Computed values

ωB97M-V//ωB97X-D3(BJ) run on gaseous W(O)H2, name: dihydridooxotungsten finished: tungsten 5d content of the orbital vacated by vertical electron removal = 99 %, root-mean-square (RMS) radius of the orbital from which the electron is removed in vertical ionization = 1.2 Å
rev-vdW-DF2 run on reaction Ru(chd)(CO)3* → Ru(cyclo[CH2CHCHCHCHCH])(CO)3* + H* on Ru(0001) precovered with 7.5 O per nm², 1.59 nm² cell, chd: 1,3-cyclohexadiene (remark: this method missed its lab check on clean surfaces' barriers) finished: forward activation barrier from the adsorbed reactant = 1.16 eV, transition-state energy relative to the gas-phase reactant = -1.46 eV, change in transition-state energy from the clean surface, with both energies relative to the gas = 1.74 eV
optB88-vdW//r2SCAN+rVV10 run on amorphous WO3 with 4.1 OH/nm² (model of the native oxide on W), reaction [C4H12NSi]H* + MoCl5 → [C4H12NSi]MoCl4* + HCl at a full inhibitor layer of bis(dimethylamino)dimethylsilane (bound by SiMe2(NMe2)2 + 2 H* → SiC4H13N* + C2H7N; 2.0 per nm²), less one molecule per cell,, surface cell area 1.46 nm² (remark: not checked against measurements; one patch of a glass that a learned potential made) finished: ΔEr for forming the adsorbed products from the non-interacting reactants = 0.81 eV, reaction energy from the separated reactants to the separated products = 1.40 eV
r2SCAN + Boltzmann transport with a constant mean free path run on moncheite (platinum ditelluride), after r2SCAN structural relaxation (remark: this method missed its lab check; without dispersion, so weakly bound layers or chains may lie too far apart) finished: weak-field ordinary Hall coefficient at 295 K with the magnetic field along the a axis = -11.5 ×10⁻¹⁰ m³/C, 295 K low-field ordinary Hall coefficient (B along c, electrons negative, holes positive) = -8.17 ×10⁻¹⁰ m³/C, direction-averaged initial slope dρ_H/dB of the ordinary Hall resistivity at 295 K (negative if electron-like) = -10.4 ×10⁻¹⁰ m³/C
optB88-vdW//rev-vdW-DF2 run on reaction Cu(hfac)(vtms)* → Cu(vtms)* + hfac* on Cu(111), hfac: hexafluoroacetylacetonate, vtms: vinyltrimethylsilane, SiC5H12 (remark: the same calculation in rev-vdW-DF2 missed its lab check; the top lies below the separated reactants or products) finished: forward activation barrier from the adsorbed reactant = 0.13 eV, transition-state energy relative to the gas-phase reactant = -1.44 eV
PW6B95-D3(BJ)//ωB97X-D3(BJ) run on the gas-phase reaction HF + SiCl(OSiH3)3 → HCl + SiF(OSiH3)3, second reactant: a molecular model of a chloride; surface modeled: silica (remark: not checked against measurements) finished: activation enthalpy at 298 K relative to the separated reactants on the singlet surface = 102.5 kJ mol⁻¹
DFT-r2SCAN run on ordered Hf0.5Zr0.5O2 [Pc], F–Al defect pair (F_O–Al_Zr), polar o-phase, (001) planes stacked Hf/Zr/Hf/Zr, q = 0, O site with 2 × d(Zr–O) of 2.04–2.16 Å and 1 × d(Hf–O) of 2.13 Å finished: net Bader charge of one oxygen atom located 2.9 Å from the center of the defect, for the higher-valued of 2 kinds of site there = -1.31 e, Q_Hf (Bader, single atom at r = 3.1 Å from the defect centre) = 2.66 e, Q_Zr (Bader, single atom at r = 3.2 Å from the defect centre) = 2.67 e, Q_O (Bader, single atom at r = 3.2 Å from the defect centre) = -1.31 e, Q_O (Bader, single atom at r = 3.3 Å from the defect centre) = -1.31 e, Q_O (Bader, single atom at r = 3.4 Å from the defect centre) = -1.34 e
HSE06 on r2SCAN+rVV10 geometries run on a (001) superlattice of rock-salt SrO and BaO, 2 and 1 cation planes in turn, stress-free, space group I4/mmm (remark: not checked against measurements) finished: calculated band gap = 3.67 eV
r2SCAN+rVV10 run on Ga adatom on free-standing graphene with a 21.8° tilt grain boundary of pentagon-heptagon pairs, at its final position after adsorption finished: Bader charge on the Ga atom = 0.60 e, closest Ga–C distance = 2.45 Å
DFT-r2SCAN run on Re2Al [I4/mmm], Al vacancy finished: relaxation volume in a 216-site supercell = -3.1 Å³, vacancy-to-nearest-Re distance = 2.63 Å
transition-state theory on optB88-vdW//r2SCAN+rVV10 run on clean (100)-oriented TiN surface, (1-ethyl-1,4-cyclohexadiene)(ethylbenzene)ruthenium adsorbed on a full inhibitor layer of butanethiol (bound by BuSH → C4H9S* + ½ H2; 5.6 per nm²), less one molecule per cell,, surface cell area 1.78 nm² (remark: not checked against measurements; the reference layer relaxed to a lower form; with estimated vibrations) finished: log10 k_des (k_des in s⁻¹) for desorption of the intact molecule at 150 °C = 9.8, log10 k_des (k_des in s⁻¹) for desorption of the intact molecule at 250 °C = 11.6, log10 k_des (k_des in s⁻¹) for desorption of the intact molecule at 350 °C = 12.8
HSE06-D3(BJ)//r2SCAN+rVV10 run on alpha-cristobalite SiO2 (101) surface, single silanol coverage 4.9 /nm², reaction O-H* + Cu(dmap)2 → O-Cu(dmap)* + Hdmap (first ligand exchange; dmap = 1-dimethylamino-2-propoxo), 1.63 nm² supercell (remark: not checked against measurements) finished: adsorption energy prior to reaction, negative for binding = -1.97 eV, reaction energy from separated reactants to separated products = -0.49 eV, E_rxn at the most stable site found (separated products vs. separated reactants) = -0.80 eV, pre-desorption reaction energy, from separated reactants to adsorbed products = -1.91 eV, E_des of the gaseous product = 1.42 eV
LAK on r2SCAN geometries run on a-GaZnO (Ga:Zn = 1:5), O atom (bonded to 2 Ga and 1 Zn; 3.46 Å from the defect) at interstitial H (charge +1; as a hydroxyl; nearest metals Zn at 2.4 Å, Zn at 2.6 Å, Zn at 2.6 Å, Zn at 3.0 Å and Ga at 3.0 Å) (remark: such values missed their lab check; a learned potential made the glass) finished: ¹⁷O quadrupole coupling C_Q (eQV_zz/h) = 4.87 MHz
RPBE on r2SCAN geometries run on TiTaN2 [I41/amd], Cu on N's site, an ordered alloy (remark: not checked against measurements) finished: solution energy of Cu relative to bulk Cu and N2 = 4.91 eV
rev-vdW-DF2 run on van der Waals heterostructure of monolayer WSe2 on polar monolayer Ga2Se3 (α-In2Se3 structure), √3×√3 polar layer rotated 30° and strained to the 2×2 WSe2 lattice, octahedrally coordinated side toward the overlayer, polarization away from it (remark: not checked against measurements) finished: VBM energy with the top-side vacuum level set to zero = -5.333 eV, vacuum-aligned CBM (top-side vacuum reference) = -5.042 eV
PBE0-D3(BJ)//ωB97X-D3(BJ) run on the gas-phase dissociative electron attachment e⁻ + ZrCl(OH)3 → ZrCl(OH)2 + OH⁻ (remark: not checked against measurements) finished: thermodynamic threshold (T = 0 K) = 3.66 eV
DFT-HSE06 run on cubic indium monophosphide [F-43m], vacant P site, charge 0, spin 1/2, about D2d symmetry, nucleus: In with 3 P at 2.57 to 2.65 Å, with the most spin, mean of 4 alike (remark: this charge is never the stable one; a mean over unlike nuclei or directions) finished: atomic spin population (Voronoi partitioning) = 0.127 electrons, integrated s spin density inside the atomic PAW sphere = 0.036 electrons, PAW-sphere p spin population of the atom = 0.058 electrons, atomic d spin population ρd (PAW sphere) = 0.007 electrons
harmonic transition-state theory on RPBE//rev-vdW-DF2 run on elementary step CHC* → C2* + H* at the Ni/Si-terminated (111) surface of NiSi (remark: the surface itself rearranges) finished: log10 of the forward rate constant in s⁻¹ at 200 °C = 2.8, log10 of the forward rate constant in s⁻¹ at 300 °C = 4.7, log10 of the forward rate constant in s⁻¹ at 400 °C = 6.0, lg(k_rev/s⁻¹) at 300 °C, site-normalised, unit coverages = 4.3
r2SCAN-D4//ωB97X-D3(BJ) run on electron-impact ion-pair formation from gas-phase MoO(NH2) yielding MoO⁺ and NH2⁻ (remark: not checked against measurements; a ground state's spin is unsure) finished: thermodynamic threshold (T = 0 K) = 11.03 eV
DFT-r2SCAN run on an O vacancy with added F near the interface of amorphous Al2O3 on bixbyite In2O3(001), 1.9 Å into the amorphous Al2O3 from interface 1 (remark: one site in one model; includes a wider rearrangement of the stack; a lower structure may be missing; not checked against measurements) finished: passivation reaction energy with respect to F2 molecules, with the Fermi level at midgap of bixbyite In2O3 (negative = exothermic) = -3.07 eV, passivation reaction energy (negative if exothermic) from HF, releasing 1/2 H2 (Fermi level at mid-gap of bixbyite In2O3) = -0.25 eV
DFT (LDA) run on rutile TiO2 supercell (16 formula units) containing 1 oxygen vacancy and 2 Al substituting for Ti, lowest arrangement found, (110) film strained 50% of the way to the lattice of MoO2, space group Cm, the ideal rutile cell's axes a ≤ b, single domain at 0 K and fixed strain (remark: the same calculation in r2SCAN+rVV10 missed its lab check; the rutile cell can't hold a distortion that may lower it; for one orientation of the dopants; the cell is polar, so this may be a frozen ferroelectric's response; undoped rutile TiO2 comes out much too soft) finished: ΔD/(ε0 ΔE) normal to the film between E = ±1 MV/cm = 52.7, polarisation response to a 1 MV/cm field normal to the film, in the less polarisable sense = 4.56 μC cm⁻², stored energy density at an out-of-plane field of 1 MV/cm in the stiffer direction = 2.24 J/cm³
DFT-HSE06 run on calcium- and titanium-codoped wurtzite GaN, with 8.33% and 8.33% of cation sites occupied, respectively, no applied stress, one SQS realization with cell contents Ga40Ca4Ti4N48 (remark: the same calculation in r2SCAN+rVV10 missed its lab check) finished: ε∞ perpendicular to c = 5.36, εzz^∞ (z ∥ c) = 5.55
DFT-r2SCAN run on GaAl7N8 [Cm], Mo on Al's site, an ordered alloy, on the 4b site with 4 N neighbours at a mean 1.89 Å finished: QTAIM charge of the Mo atom with the defect in the +3 charge state = 2.34 e, QTAIM charge of the Mo atom with the defect in the +2 charge state = 2.10 e, QTAIM charge of the Mo atom with the defect in the +1 charge state = 1.84 e, QTAIM charge of the Mo atom with the defect in the -2 charge state = 0.70 e
r2SCAN+rVV10 run on perovskite BaTiO3 with 6 Hf for Ti in 8 formula units, one quasi-random cell, stress-free, space group P4mm (remark: not checked against measurements) finished: Hf-site ECoN = 6, maximum deviation of hafnium from its ideal crystallographic position = 0.03 Å, mean Ti–X distance (X = bonded atom) = 1.956 Å, shortest nearest-neighbour bond length at Ti sites = 1.815 Å, Ti-site ECoN = 5.1, maximum deviation of titanium from its ideal crystallographic position = 0.16 Å
harmonic transition-state theory on r2SCAN+rVV10//rev-vdW-DF2 run on bond scission of adsorbed CH2OH that gives CHOH* and H* on platinum (111) (remark: the same calculation in rev-vdW-DF2 missed its lab check on barriers) finished: log10 of the forward rate constant in s⁻¹ at 200 °C = 8.7, log10 of the forward rate constant in s⁻¹ at 300 °C = 9.3, log10 of the forward rate constant in s⁻¹ at 400 °C = 9.8, lg(k_rev/s⁻¹) at 300 °C, site-normalised, unit coverages = 5.5
r2SCAN-D4/SMD//B3LYP-D4 run on aqueous cleavage of the Si-O bond of SiF3-OSO2OH (a cluster model of SiO2 in sulfuric acid) by acid hydrolysis with H3O⁺, with 3 extra explicit water molecules and 1 M etchant, via an associative route (remark: this method missed its lab check; probably too high, as the hydronium must stay beside the bond) finished: Gibbs free energy change at 25 °C on going from the separated reactants to transition state 4 (breaking of the Si-O bond) = 10.2 kJ mol⁻¹, ΔG of the product complex vs. separated reactants (25 °C) = -8.3 kJ mol⁻¹
PBEsol on r2SCAN+rVV10 geometries run on 180° domain wall on (010) in ferroelectric orthorhombic Pca2_1 HfO2 with N substituted for O at the wall, same tetragonal distortion in both domains, no polar-layer offset, q = -1, defect at nonpolar parent coordinates (0.25, 0.75, 0.25), 3-coordinate O site, 53 Å² of DW per defect, DW motion without O leaving its cation tetrahedron (remark: not checked against measurements; uncorrected for its images' field, which can attract the wall) finished: overall DW propagation barrier across the defect site (easier direction) = 0.415 eV, Ea for domain-wall motion past the defect (overall, hard direction) = 0.416 eV
DFT-HSE06 run on 2H-MoTe2 [P63/mmc], interstitial Cl (remark: a lower state may be missing; this method missed its lab check) finished: max. stable charge state q = 1 e, lowest stable net charge = -1 e
r2SCAN+rVV10//rev-vdW-DF2 run on reaction 7/6 [Al(N(CH3)2)3]2(g) + TiBr4(g) → TiAl(s) + 4/3 AlBr3(g) + 7/2 HN(CH3)2(g) + 7/2 CH3NCH2(g) (remark: this method missed its lab check, putting depositions too far uphill) finished: ΔE_elec of reaction = 8.81 eV, reaction free energy at 200 °C with each gas at 1 bar = 3.35 eV, reaction free energy at 300 °C with each gas at 1 bar = 2.31 eV, reaction free energy at 400 °C with each gas at 1 bar = 1.27 eV
r2SCAN+rVV10 on rescaled PBEsol geometries run on Pd (palladium) [Fm-3m], Cd impurity on the (111) surface, referenced to cadmium replacing a surface-layer palladium atom in the middle of the terrace, one solute per 8.2 Å of step, on unreconstructed vicinal (332) with terraces of width 12.7 Å and close-packed B steps exposing triangular microfacets (remark: not checked against measurements; run without spin, though the metal is nearly magnetic) finished: E_site (solute replacing Pd at the step edge) = -0.16 eV, site energy of the solute embedded in the lower terrace in place of a top-layer palladium atom at the step foot = 0.19 eV, relative energy of the step-bound adatom configuration (additional Pd atom taken at the bulk energy per atom) = 0.16 eV, relative energy of the adatom-on-terrace configuration (additional Pd atom taken at the bulk energy per atom) = 0.87 eV
r2SCAN on r2SCAN+rVV10 geometries run on β-Si3N4(0001) slab terminated by 6.0 NH2 and 6.0 NH per square nanometer of surface, C atom (bonded to H, 2 C and Mg; one of 7 alike) of intact adsorbed MgCp2, areal coverage of 0.67 per square nanometer (remark: partly dissociated, with a bond stretched by over 18%) finished: atoms-in-molecules (AIM) charge on C in the ground state = -0.11 e, q_Bader(C) with the core hole (hole charge included) = -1.26 e, change in adsorbate Bader electron population from the ground state to the core-hole state (overestimates electron transfer) = 0.08, range of initial-state C 1s core-level shifts among like atoms (max − min) = 0.34 eV
r2SCAN-D4//ωB97X-D3(BJ) run on the gas-phase ion-pair formation e⁻ + AsCl2(NHtBu) → AsCl(NHtBu)⁺ + Cl⁻ + e⁻ (remark: not checked against measurements) finished: thermodynamic threshold (T = 0 K) = 6.49 eV